cubic cobalt disilicide (space group Fm$\bar{3}$m, No. 225), additional atom of tin, having taken the site of one Si, which it pushed off; RPBE (remark: not checked against measurements; a lower pair with a displaced host atom isn't counted); formation energy above that of the most favorable Sn site, at the Co-rich extreme where the formation energy of a native defect falls to zero: 1.57 eV; formation energy above that of the most favorable Sn site, at the Si-rich extreme where the formation energy of a native defect falls to zero: 1.12 eV; formation energy above that of the most favorable Sn site, for chemical potentials at the middle of their allowed range: 1.34 eV